| Crystal | Space group | Case | Theory | Result |
|---|---|---|---|---|
| MAB phase Mo2AlB2 | Cmmm | - | PBEsol+DMFT | long-time d-shell moment in the paramagnet (maximum over sites) 0.125 μ_B; max. d-shell μ_inst 1.720 μ_B; quasiparticle mass enhancement factor m*/mb 1.099 |
| trigonal Ru3Co4Ge2Si2 | P3m1, no. 156 | Fe substitutional on Ru (Fe_Ru) (7-fold site), 1 in every 9 substituted | PET-OMat-S (machine-learned potential) | ΔE_sub -0.11 eV |